According to DFT-r2SCAN, CaPdSi [P2₁/c] has a magnetic moment of 0.00 μB per atom.
At the r²SCAN+rVV10 level, Ba3In2Sn3 [Cmcm] shows a shear modulus of 21 GPa and a Young's modulus of 53 GPa.
At the r²SCAN+rVV10 level, the (121) surface of AgInSiSe4 [I-4] (remark: may be polar) shows a surface energy of 0.68 J/m².
At the HSEsol level, K₇Ca₈Bi₈MgCl₄₈ [P1] shows a density of 2.96 g/cm³ and an energy above competing phases of 33 meV/atom.
At the DFT-r2SCAN level, Zn₄SeS₃ [R3m] shows a formation energy of -0.94 eV per atom.
At the DFT-r2SCAN level, olivine-type LiInGeO₄ shows a magnetic moment of 0.00 μB per atom.
At the DFT-r2SCAN level, Ru₇IrO₁₆ [Immm] shows a volume of 10.5 Å³ per atom.
According to TASK, CaTaO₂N [Pmc2₁] has a calculated excess of the least direct gap over the band gap in TASK of 0.04 eV.